First-principles data

ZrHfN₂ (R-3m, no. 166), Seᵢ by r2SCAN meta-GGA (remark: with one N atom pushed out of its site, with the framework broken) => binding energy of one added Se atom -7.46 eV
perrierite-type Ti₅Sr₄Si₄O₂₂ (C2/m, no. 12) by r2SCAN meta-GGA => formation energy -3.31 eV per atom
Be2SnSiP4 (I-4) by HSE06 hybrid DFT => volume 18.1 Å³ per atom
Al₄Ta₂Zr (I4/mmm, no. 139) by r2SCAN meta-GGA => volume 17.4 Å³ per atom
Li2Sn2S3 (C2/m) by r2SCAN+rVV10 => shear modulus 21 GPa, Young's modulus 51 GPa
PbSb2O6-type CaSb2O6 (P-31m), (0001) surface by r2SCAN meta-GGA => ionization potential 5.69 eV
CaRb₂Cl₄ (I4/mmm, no. 139) by r2SCAN+rVV10 => shear modulus 10 GPa, Young's modulus 26 GPa
bismuth(III) azide (Bi(N₃)₃) (P-1, no. 2), (010) face by r2SCAN+rVV10 => semilocal electron affinity 4.79 eV, semilocal ionisation energy 7.23 eV
Zr₅Sb₃S (P6₃/mcm, no. 193), (0001) face by DFT (PBEsol) => work function 3.48 eV
Sn₄LiSe₅ (I4/m, no. 87) by r2SCAN+rVV10 => theoretical band gap 0.00 eV
Gd4Zr3O12 (P-1) by r2SCAN+rVV10 => net magnetic moment 0.00 μB per atom
HgAsI (P21/m) by rev-vdW-DF2 => net magnetic moment 0.00 μB per atom
V₃Sr₂O₉ (Cc, no. 9), u: V 3 by r2SCAN+U with 3 eV on V => overpotential of oxygen evolution 1.12 V, free energy of the step from OH to O 1.26 eV, free energy of adsorbed OH 0.56 eV
ScCuSe₂ (P3m1, no. 156) by r2SCAN meta-GGA => formation energy -1.28 eV per atom
GaCd₇ (P-6m2, no. 187) by DFT (PBEsol) => density 8.63 g/cm³, energy above competing phases 31 meV/atom, states at Fermi level 0.35 per eV per atom
Nb₅ZrC₆ (C2/m, no. 12), nonmagnetic calculation by r2SCAN meta-GGA => formation energy -0.70 eV per atom
Pt₂Ge₅ (C2/c, no. 15), (40-1) face by DFT-LDA => work function 4.77 eV
monoclinic Cr₃S₄ by r2SCAN meta-GGA => formation energy -1.02 eV per atom [experiment: formation enthalpy = -599.2 kJ/mol (brezinaite, 298.15 K)]
NaAlSi3O8 (P-1), (010) surface by r2SCAN meta-GGA => surface energy 1.32 J/m²
Al₇Ta₄Ti₂ (R-3m, no. 166) by r2SCAN meta-GGA => density 7.95 g/cm³, energy above competing phases 36 meV/atom, cohesive energy 5.46 eV/atom, states at Fermi level 0.61 per eV per atom
Ge₂As₂Se₅ (P-3m1, no. 164), (0001) face by r2SCAN+rVV10 => ionization potential 5.25 eV
β′-MoO3 (P21/c), (001) surface by r2SCAN+U => ionization potential 7.99 eV [experiment: MoO3 (Pnma): ionisation energy = 9.5 eV]
NbZrGe (I4/mmm, no. 139), face: (0 0 1) by r2SCAN meta-GGA => surface energy of the lowest termination of (001) 1.61 J/m², work function of the lowest termination of (001) 4.54 eV
AlVMoO7 (Pnma) by r2SCAN+U => bulk modulus 88 GPa
CaCuSb (P63/mmc) by r2SCAN meta-GGA => formation energy -0.79 eV per atom
In₇Sc₈AgF₄₈ (R-3, no. 148) by r2SCAN meta-GGA => shear modulus 23 GPa, Young's modulus 45 GPa
La2FeGaO6 (P21/c) by HSE06 hybrid DFT => theoretical least direct gap 3.71 eV, theoretical band gap with spin-orbit coupling 3.70 eV
WSn₂O₅ (P2₁/c, no. 14), Liᵢ by the study of a defect in HSE06 (with r2SCAN+rVV10's lattice and size correction) => defect's donor level by HSE06, below the conduction-band bottom 0.46 eV, defect's deepest level by HSE06, from the nearer band edge 0.46 eV
TaW (Cmmm) by revTPSS => net magnetic moment 0.00 μB per atom
Cr₂ScLiO₈ (I-4m2, no. 119) by r2SCAN+U => shear modulus 31 GPa, Young's modulus 84 GPa
Hf2Ni7 (C2/m), (011) surface, no spin by r2SCAN meta-GGA => work function 4.26 eV
Zn₃CdSe₄ (I-42m, no. 121) by r2SCAN meta-GGA => density 5.38 g/cm³, energy above competing phases 8 meV/atom, cohesive energy 2.77 eV/atom